Calculated properties

1. indium gallium aluminum arsenide (InGa₂Al₃As₆) (P31m, no. 157): r²SCAN compression modulus 71 GPa
2. CuGaSiTe2Se2 (C2): r²SCAN+rVV10 density 5.27 g/cm3, formation energy ΔE_cp relative to the most competing phases 38 meV per atom, atomisation energy per atom 3.56 eV per atom
3. calcium bismuth aluminum oxide (Ca₂BiAlO₆) (P2₁/c, no. 14): HSE06 computed direct gap E_g^dir 3.43 eV, computed band gap with SOC 3.33 eV
4. Ag₄PbHgZn₄As₆O₂₄ (C2, no. 5): r²SCAN modulus of rigidity 31 GPa, E 86 GPa
5. ordered In₀.₅Al₀.₅As (R3m, no. 160): HSE06 computed direct gap E_g^dir 1.39 eV, computed band gap with SOC 1.26 eV
6. MgZr2Ta3C6 (P-3m1): r²SCAN magnetic moment per atom 0.00 μ_B/atom
7. zirconium oxide (Zr₆O₁₁) (Pmm2, no. 25): the study of doping limits (r²SCAN, against HSE06's band edges) n-type Fermi-level limit below E_C 1.22 eV
8. gadolinium silver gallium oxide (Gd₈AgGa₇O₂₄) (P1̄, no. 2): r²SCAN density 8.08 g/cm3, formation energy ΔE_cp relative to the most competing phases 59 meV per atom, atomisation energy per atom 5.86 eV per atom
9. strontium iridium oxide (SrIr₂O₆) (P3̄1m, no. 162): r²SCAN (remark: the magnetic order is undecided) max. atomic moment 0.72 Bohr magnetons, magnetisation μ_0M 0.00 T
10. silver lead ruthenium oxide (AgPbRu₂O₇) (Imma, no. 74): r²SCAN magnetic moment per atom 0.00 μ_B/atom
11. TiVGe (I4/mmm): r²SCAN volume per atom 15.1 Å3/atom
12. Al₂BeGe₂O₈ (110) surface (I4₁/acd, no. 142), alt. termination: r²SCAN surface energy per unit area 2.35 J/m2
13. rubidium silver bismuth fluoride (RbAg₇Bi₈F₃₂) (P4/mmm, no. 123): r²SCAN0 density 7.05 g/cm3, formation energy ΔE_cp relative to the most competing phases 24 meV per atom
14. Ba-Cu-Ag compound Ba₄Cu₅Ag (R3m, no. 160): r²SCAN computed electronic band gap 0.00 eV
15. lithium hafnium telluride (Li₂HfTe₃) (C2/m, no. 12), (001) face: r²SCAN+rVV10 (remark: may be polar) surface energy per unit area 0.81 J/m2
16. cadmium tin arsenide (P4̄m2, no. 115): r²SCAN+rVV10 compression modulus 58 GPa
17. Al4HfCSe6 (F-43m): r²SCAN volume per atom 24.7 Å3/atom
18. GaAgP₂S₆ (Pbca, no. 61): r²SCAN+rVV10 density 3.18 g/cm3, formation energy ΔE_cp relative to the most competing phases -8 meV per atom, atomisation energy per atom 3.59 eV per atom
19. Ga₅Be₂P₅Se₂ (Pmn2₁, no. 31): HSE06 with spin-orbit coupling where it matters, averaged at 300 K, over all directions HSE06 mean hole effective mass m_h* 0.38 m_0
20. V-W-Sn compound VW₅Sn (I4/mmm, no. 139): r²SCAN E_form -0.01 eV per atom
21. tantalum silver selenide (Ta₄AgSe₂) (I4/mmm, no. 139): r²SCAN+rVV10 modulus of rigidity 50 GPa, E 131 GPa
22. G-type lanthanum disilicate: HSE06 computed electronic band gap 6.94 eV
23. V₈Ge₅C₄ (0001) surface (P6̄m2, no. 187): the study of adsorption in HSE06 (starting from r²SCAN's structures) CO adsorption energy (HSE06) -0.41 eV
24. sodium bismuth hafnium oxide (NaBiHf₂O₆) (R3, no. 146): r²SCAN self-trapping energy E_ST of a hole 0.66 eV, self-trapped hole (STH) level above E_v 1.56 eV
25. AlTe (C2/m): r²SCAN+rVV10 volume per atom 31.9 Å3/atom
26. scandium titanium oxide (Sc₂TiO₅) (Cmc2₁, no. 36): r²SCAN, of the electrons alone, at long wavelengths birefringence 0.037, real part of the refractive index 2.096
27. tantalum selenide (Ta₂Se₅) (P2₁/m, no. 11): r²SCAN+rVV10 density 8.13 g/cm3, formation energy ΔE_cp relative to the most competing phases 42 meV per atom, atomisation energy per atom 5.11 eV per atom, D(E_F) 0.24 per eV per atom
28. lanthanum oxide (La₃O) (I4/mmm, no. 139): r²SCAN volume per atom 28.3 Å3/atom
29. Ti-Ni-Pt compound Ti₄Ni₁₁Pt (C2/m, no. 12): r²SCAN magnetic moment per atom 0.00 μ_B/atom
30. cerium nickel nitride (Ce₄Ni₃N₇) (Immm, no. 71): r²SCAN+rVV10 compression modulus 206 GPa
31. aluminum titanium nitride (AlTi₉N₁₂) (C2/m, no. 12): r²SCAN magnetic moment per atom 0.00 μ_B/atom
32. vanadium gallium carbide (V₃Ga₂C₂) (P6₃/mmc, no. 194), (101̄0) face: r²SCAN surface energy per unit area 1.74 J/m2